First-principles data

- Cd2AsP3 [C2]: r2SCAN mean separation ⟨d⟩ between arsenic and its 4 closest neighbors 2.536 Å, mean separation ⟨d⟩ between phosphorus and its 4 closest neighbors 2.436 Å
- monoclinic B2AsN [Cm, monoclinic]: PBEsol mean separation ⟨d⟩ between arsenic and its 4 closest neighbors 2.030 Å, mean separation ⟨d⟩ between nitrogen and its 4 closest neighbors 1.653 Å